DFT results

r²SCAN+rVV10 gives the band of the bend of OH bonded to Si (mixed with the Si-O stretch of OH bonded to Si; motion of the slab's own bonds; one mode per cell) at the reacting site after the step O-H* + Si(nPr)Cl3 → O-Si(nPr)Cl2* + HCl on a-SiO<sub>2</sub> (4.1 OH/nm²) (slab model with a cell area of 1.5 nm²) (remark: such values missed their lab check in r2SCAN+rVV10; one small patch, and a learned potential made the glass; the product may have lower forms) a harmonic frequency ω of 960 cm⁻¹.

rev-vdW-DF2 predicts that the band of the O-H stretch of hydrogen-bonded OH bonded to two Hf (one mode per cell) at the reacting site before the step O-H* + SiMe2(NMe2)2 → O-SiMe2(NMe2)* + HNMe2 on hydroxylated monoclinic HfO<sub>2</sub>(-111) slab carrying 2.3 bridging and 2.3 terminal OH groups per square nanometer (slab model with a cell area of 1.3 nm²) (remark: such values missed their lab check in r2SCAN+rVV10) has a harmonic frequency ω of 2949 cm⁻¹.

r²SCAN+rVV10 gives the band of the symmetric C-H stretch of CH3 bonded to Ge (one mode per cell) at the reacting site after the step SiH3CH3(g) → SiH3* + CH3* (at the two atoms of one dimer (bare Ge and bare Ge)) on Si(001)-(2×1) surface terminated with hydrogen except at the reaction site (slab model with a cell area of 2.4 nm²) (remark: the product may have lower forms) a harmonic frequency ω of 3028 cm⁻¹, an anharmonic frequency (Morse estimate) of 2899 cm⁻¹ and a harmonic wavenumber ν̃ of the deuterated analogue (D instead of H) of 2169 cm⁻¹.

r²SCAN+rVV10 gives the band of the antisymmetric N-H stretch of NH2 bonded to Si (2 modes per cell) at the reacting site after the step N-MoF5* + NH3 → N-MoF4(NH2)* + HF (earlier: MoF6 binds at N-H and loses F as HF; one surface proton had also moved) on β-Si<sub>3</sub>N<sub>4</sub>(0001) functionalized with NH<sub>2</sub> at 6.0/nm² and NH at 6.0/nm² (slab model with a cell area of 1.5 nm²) (remark: such values missed their lab check in r2SCAN+rVV10; the product may have lower forms) an intensity-weighted ⟨ν̃_harm⟩ of 3602 cm⁻¹, an anharmonic frequency (Morse estimate) of 3444 cm⁻¹ and a harmonic wavenumber ν̃ of the deuterated analogue (D instead of H) of 2654 cm⁻¹.

DFT (PBEsol) predicts that the band of the C-C stretch of CH bonded to two C and Hf (mixed with the bend of CH bonded to two C and Hf; the 4th highest in wavenumber of 4 such; one mode per cell) at the reacting site after the step O-H* + Hf(MeCp)2Me(OMe) → O-Hf(MeCp)2(OMe)* + CH4 on OH-terminated α-Al<sub>2</sub>O<sub>3</sub>(0001) with 15.3 bridging OH nm⁻² (slab model with a cell area of 1.4 nm²) (remark: such values missed their lab check in r2SCAN+rVV10; the product may have lower forms) has a harmonic frequency ω of 1254 cm⁻¹.